Task: estimate the hybrid DFT (HSE06) result for amorphous InGaZnO$_{4}$ with one O atom replaced by N (averaged over sites) (remark: a learned potential made the glass; not checked against measurements, and a related check on crystals missed; the RPA puts such levels lower in energy).
Answer: (1−/1+) thermodynamic transition level below the conduction band edge 0.93 eV